First-principles data

Crystal	Space group	Case	Functional	Remark	Result	lab value
tetragonal LaMnGa	P4/nmm, No. 129	-	GGA-PBEsol	-	net magnetic moment μ 0.82 μB per atom	-
orthorhombic Ti₄CrMoCo₂	Pmma, No. 51	2 + 2 superlattice	GGA-PBEsol	-	density ρ 7.025 g/cc; mean NN distance 2.563 Å; length of lattice vector a 4.241 Å; unit-cell edge length b 6.006 Å; length of lattice vector c 8.487 Å; average nearest-neighbor distance around Cr (CN = 8) 2.598 Å	-
trigonal CdZn₂Sb₂	P3̄m1, No. 164	-	SevenNet-0 (machine-learned potential)	-	mean atomic volume 24.9 Å³ per atom	-
cubic Cr₃Ge	Pm3̄n, No. 223	-	r²SCAN+rVV10	-	density of electronic states g(E) within roughly 0.4 eV on either side of the Fermi level 0.713 states/eV per atom	-
BaCa2Mg	P4mm	-	WC	-	mean atomic volume 38.3 Å³ per atom	-
tetragonal MgAgP	P4/nmm, No. 129	-	GGA-PBEsol	-	ΔE_f -0.31 eV/atom	-
ZrNbC	P-3m1	2 + 2 superlattice	HSE06	-	computed bandgap energy 0.00 eV	-
1T-VTe2	P-3m1	-	LDA (VWN)	-	net magnetic moment μ 0.16 μB per atom	-
tetragonal CoPdNi₆Ge₄	P4mm, No. 99	1 + 1 superlattice	PET-OMat-S (machine-learned potential)	-	single-crystal elastic constant C44 21.24 GPa; Hill-averaged Poisson ratio 0.399; longitudinal sound speed in the polycrystalline material 4.930 km s⁻¹; speed of sound (shear waves, polycrystal) 2.018 km s⁻¹; Θ_D (elastic) 291.1 K	-
tetragonal HfVFeNi	P4mm, No. 99	-	RPA@r²SCAN	-	ΔE_f -0.16 eV/atom	-
rhombohedral HgBiAs	R3m, No. 160	-	r²SCAN	doubtful: it relaxed to a cell whose proportions differ from the given one's by over 8%	ΔE_f 0.05 eV/atom	-
1T-TaSe₂	-	-	rev-vdW-DF2	-	computed bandgap energy 0.00 eV	TaSe2 (phase not stated): band gap = 0 eV (a metal, no gap)